{"compound": "IMnO₂Sb", "space_group": "P2₁/m", "system": "same cell size and shape as CdSbO₂I", "method": "GGA-PBEsol", "nearest-neighbor distance averaged over all atoms [Å]": 2.315, "mean bond length between the Mn site and its 4 nearest neighbours [Å]": 2.209}
{"compound": "TiZn", "space_group": "Pmma", "system": "on the lattice of TiAl", "method": "r²SCAN", "nearest-neighbor distance averaged over all atoms [Å]": 2.776, "mean bond length between the Zn site and its 12 nearest neighbours [Å]": 2.829}
{"compound": "AsB₄PSb₂", "space_group": "I-42m", "system": "+3% (001) biaxial strain, out-of-plane dimension fixed", "method": "r²SCAN", "nearest-neighbor distance averaged over all atoms [Å]": 2.121, "minimum distance from Sb to its nearest neighbors [Å]": 2.267, "longest Sb bond length in the first coordination shell [Å]": 2.267}
{"compound": "AuLuPtRh", "space_group": "Pmmm", "system": "same cell size and shape as ScRhPtAu", "method": "r²SCAN", "nearest-neighbor distance averaged over all atoms [Å]": 2.803, "mean bond length between the Lu site and its 12 nearest neighbours [Å]": 2.827}
{"compound": "Cs2CaCl2I2", "space_group": "I4/mmm", "system": "+3% uniaxial strain along [100], other dimensions held", "method": "r²SCAN", "nearest-neighbor distance averaged over all atoms [Å]": 3.144, "minimum distance from Cs to its nearest neighbors [Å]": 3.725, "longest Cs bond length in the first coordination shell [Å]": 3.983}
{"compound": "V4LiCuC2", "space_group": "P-6m2", "system": "on the lattice of V4AuCuC2", "method": "r²SCAN", "nearest-neighbor distance averaged over all atoms [Å]": 2.180, "mean bond length between the Li site and its 12 nearest neighbours [Å]": 2.892}
{"compound": "MgZnPb2Br8", "space_group": "C2/m", "system": "-4.5% uniaxial strain along [010], other dimensions held", "method": "r2SCAN+D3(BJ)", "nearest-neighbor distance averaged over all atoms [Å]": 2.710, "minimum distance from Mg to its nearest neighbors [Å]": 2.669, "longest Mg bond length in the first coordination shell [Å]": 2.709}
{"compound": "F₆InNaSr", "space_group": "P312", "system": "same cell size and shape as NaSrGaF₆", "method": "HSE", "nearest-neighbor distance averaged over all atoms [Å]": 2.110, "mean bond length between the In site and its 6 nearest neighbours [Å]": 2.059}
{"compound": "Ge₂N₂O", "space_group": "Cmc2₁", "system": "under uniaxial strain of +2% in the [010] direction, other dimensions fixed", "method": "r²SCAN", "nearest-neighbor distance averaged over all atoms [Å]": 1.785, "minimum distance from N to its nearest neighbors [Å]": 1.824, "longest N bond length in the first coordination shell [Å]": 1.840}
{"compound": "Zr3SeS5", "space_group": "R3", "system": "+1% biaxial strain in the (0001) plane, other dimensions held", "method": "HSE06+D3", "nearest-neighbor distance averaged over all atoms [Å]": 2.576, "minimum distance from S to its nearest neighbors [Å]": 2.561, "longest S bond length in the first coordination shell [Å]": 2.566}
{"compound": "ordered AlP₀.₈As₀.₂", "space_group": "I-4m2", "system": "under uniaxial strain of -3.6% in the [100] direction, other dimensions fixed", "method": "r²SCAN", "nearest-neighbor distance averaged over all atoms [Å]": 2.345, "minimum distance from As to its nearest neighbors [Å]": 2.395, "longest As bond length in the first coordination shell [Å]": 2.412}
{"compound": "Al₅As₆Ga", "space_group": "C222", "system": "same cell size and shape as GaAl₅P₆", "method": "r²SCAN", "nearest-neighbor distance averaged over all atoms [Å]": 2.370, "mean bond length between the As site and its 4 nearest neighbours [Å]": 2.371}